DFT results

formula  space group  method  result
P2Se  No. 11  r2SCAN+rVV10  main component Vzz of the EFG tensor at Se -48.5 ×10²¹ V/m²; EFG asymmetry parameter η at the Se site 0.28
Nd3B2N4  No. 71  r2SCAN meta-GGA  main component Vzz of the EFG tensor at B 2.31 ×10²¹ V/m²; EFG asymmetry parameter η at the B site 0.09; absolute value of the nuclear quadrupole coupling constant of boron 2.27 MHz; highest-frequency B NQR line 1.13 MHz; main component Vzz of the EFG tensor at N 2.76 ×10²¹ V/m²; EFG asymmetry parameter η at the N site 0.48